Q: What does TASK give for Ru₇Co [Fm-3m] ((001) biaxial strain, ε = +0.8%)?
A: The calculated bandgap is 0.00 eV.

Q: What does HSEsol give for ScAg₅ [C2/m] ((010) biaxial strain, ε = +2%)?
A: The calculated bandgap is 0.00 eV.

Task: estimate the DFT (r2SCAN) result for ZrNi2Si2 [I4/mmm] (-1% biaxial strain in the (100) plane).
Answer: calculated bandgap 0.00 eV

Task: estimate the HSE06+D3 result for SnSe₂ [R-3m] (in the ZrSe₂ lattice) (remark: doubtful: two programs disagree under rev-vdW-DF2).
Answer: calculated bandgap 1.12 eV
As measured, unstrained SnSe2 (CdI2 type (C6), P-3m1) has a band gap of 1.0 eV (indirect).

Task: estimate the HSE12 result for Ta₇Ni [I4/mmm].
Answer: calculated bandgap 0.00 eV

Q: What does hybrid DFT (HSE06) give for CsRbSb₂O₅ [P1] (in the CsRbBi₂O₅ lattice)?
A: The calculated bandgap is 4.11 eV.

Task: estimate the DSH result for Rb₃NbTe₄ [I-43m].
Answer: calculated bandgap 2.50 eV

Q: What does hybrid DFT (HSE06) give for Ir₂PtCu [P4/mmm]?
A: The calculated bandgap is 0.00 eV.

Task: estimate the r2SCAN+D3(BJ) result for SiCl₃ [R-3] (sheared by +1.5% between the [1-100] and [11-20] axes).
Answer: calculated bandgap 5.51 eV

Task: estimate the PBEsol+D3 result for CaC₂ [P-1] (initially P-1, polymorph 1).
Answer: calculated bandgap 1.31 eV

Q: What does hybrid DFT (HSE06) give for La₁₈Ir₃CoNi₂ [P-1]?
A: The calculated bandgap is 0.00 eV.

Q: What does DD-r2SCANH give for NaSnCl3 [P1] (on the lattice of AgSnCl3)?
A: The calculated bandgap is 4.89 eV.

Q: What does OFR2 give for BaRh₂Sn [P6₃/mmc]?
A: The calculated bandgap is 0.00 eV.

Q: What does hybrid DFT (HSE06) give for Rb2MgZnF6 [Fm-3m] (on the lattice of Rb2MgCdF6)?
A: The calculated bandgap is 7.44 eV.

Task: estimate the DFT (PBEsol) result for Ti₇W₅ [Cmmm] ((001) biaxial strain, ε = -3%).
Answer: calculated bandgap 0.00 eV

Q: What does hybrid DFT (HSE06) give for 2H-CuAlO₂?
A: The calculated bandgap is 3.48 eV.

Task: estimate the hybrid DFT (HSE06) result for Ag₂SiSSe₂ [Cmc2₁].
Answer: calculated bandgap 1.75 eV

Task: estimate the DFT-LDA result for Hf3Al [Pm-3n] (on the lattice of Nb3Al).
Answer: calculated bandgap 0.00 eV

Task: estimate the DFT (PBEsol) result for W₂Co₃Ag₃ [Amm2] (sheared by +0.75% between the [100] and [001] axes).
Answer: calculated bandgap 0.00 eV

Q: What does HSE06+D3 give for C4H9NO4Se [Pc] (at 3 GPa)?
A: The calculated bandgap is 5.01 eV.

Q: What does PBEsol+SOC give for SnGe₅Pb₂ [Pmm2]?
A: The calculated bandgap is 0.00 eV.

Q: What does SOGGA give for BaCa2Ag3O6 [C2/m]?
A: The calculated bandgap is 0.00 eV.

Q: What does hybrid DFT (HSE06) give for AlBiO₃ [C2/m]?
A: The calculated bandgap is 3.54 eV.

Q: What does hybrid DFT (HSE06) give for La₄Ni₃PtO₁₀ [P-1] (ε_biax = -3% in the (001) plane, all other strains zero)?
A: The calculated bandgap is 2.55 eV.